First-principles data

| compound | symmetry | functional | density of states within about 0.4 eV of the Fermi level [states/eV per atom] |
|---|---|---|---|
| V₁₅Rh | Pm3̄m | MS-B86bl | 1.420 |
| Cr3Ir | Pm-3n | DFT-HSE06 | 0.856 |